formula, system, functional, remark, mean initial-state W 4f BE shift vs. the mean BE inside the electrode [eV], lower end of the range of initial-state W 4f XPS shifts relative to the mean line within the electrode [eV], maximum initial-state W 4f core-level shift relative to the mean line inside the electrode [eV]
amorphous SiO2 between W(110) electrodes with 1.8 more O per nm², model's 8 W atoms bonded to ten W and one O in the electrode in a stack, PBEsol on r2SCAN geometries, "atoms' shifts narrowly missed their lab check; one small model of the interface; the stack has a lower, rebuilt form", 0.17, -0.07, 0.48